the reaction Ru(cyclo[C(CHCH3)CHCHCHCH])(dmpd)* → Ru(dmpd)* + cyclo[C(CHCH3)CHCHCHCH]* on Ru(0001) (dmpd: 2,4-dimethylpentadienyl) was studied in harmonic transition-state theory on rev-vdW-DF2 (remark: this method missed its lab check on barriers), where its common logarithm of the rate constant of the back reaction in s⁻¹ per site, at 300 °C and unit coverages equals 3.8. Within harmonic transition-state theory on rev-vdW-DF2, the reaction WO2Cl2* + AlH2* → AlH2Cl* + WO2Cl* on W(110) (remark: this method missed its lab check on barriers; an earlier saddle may be higher) is found to have a common logarithm of the rate constant of the back reaction in s⁻¹ per site, at 300 °C and unit coverages of 4.7. Within harmonic transition-state theory on optB88-vdW//rev-vdW-DF2, the Co(CO)2(NO)* fragmentation step giving Co(CO)2* + NO* on an Co(0001) slab (remark: the same calculation in rev-vdW-DF2 missed its lab check on barriers) is found to have a common logarithm of the rate constant of the back reaction in s⁻¹ per site, at 300 °C and unit coverages of 10.3. the reaction Ir(EtCp)(chd)* → Ir(cyclo[C(CHCH3)CHCHCHCH])(chd)* + H* on Ir(111) (chd: 1,3-cyclohexadiene) was studied in harmonic transition-state theory on optB88-vdW//rev-vdW-DF2 (remark: the same calculation in rev-vdW-DF2 missed its lab check on barriers; an adsorbate's ring lies on the surface, and has nearly left its metal), where its common logarithm of the rate constant of the back reaction in s⁻¹ per site, at 300 °C and unit coverages equals -15.7. Within harmonic transition-state theory on rev-vdW-DF2, the reaction Al(CH3)* → Al* + CH3* on Al-terminated Al3Ti(110) precovered with 10.7 C per nm² (supercell area of 1.4 nm²) (remark: this method missed its lab check on clean surfaces' barriers; the surface itself rearranges; the layer rearranges into a lower form than its reference; the layer has a lower arrangement that the search missed; the saddle has no imaginary mode on a rigid slab; may include a further rebuilding of the surface) is found to have a common logarithm of the rate constant of the back reaction in s⁻¹ per site, at 300 °C and unit coverages of 5.1. Cl loss from adsorbed SiH3Cl to give SiH3* and Cl* on the Ni/Si termination of NiSi(111) after preadsorption of 8.6 CO/nm² (supercell area of 1.16 nm²) was studied in harmonic transition-state theory on RPBE//rev-vdW-DF2 (remark: the surface itself rearranges; the layer rearranges into a higher form than its reference, and a lower one may exist; the barrier may be too high, as the path starts above the reactants' lowest state), where its common logarithm of the rate constant of the back reaction in s⁻¹ per site, at 300 °C and unit coverages equals -9.2. Within harmonic transition-state theory on rev-vdW-DF2, the reaction Si3H8* → SiH3SiHSiH3* + H* on Si-terminated IrSi(011) (axes b < a < c) precovered with 2.5 CH2CHCH2 per nm² (supercell area of 1.57 nm²) (remark: this method missed its lab check on clean surfaces' barriers; the layer rearranges into a higher form than its reference, and a lower one may exist; an adsorbate has partly split) is found to have a common logarithm of the rate constant of the back reaction in s⁻¹ per site, at 300 °C and unit coverages of -5.3. the reaction SiH3Cl* → SiH3* + Cl* on Si-terminated tetragonal MoSi2(112) precovered with 2.4 (CH3)3CN per nm² (1.65 nm² cell) was studied in harmonic transition-state theory on RPBE//rev-vdW-DF2 (remark: the barrier may be too low, as DFT didn't follow the whole path), where its common logarithm of the rate constant of the back reaction in s⁻¹ per site, at 300 °C and unit coverages equals -1.0 and its log10(reaction probability per collision from the gas) at 300 °C, site blocking by the layer ignored equals -18.3.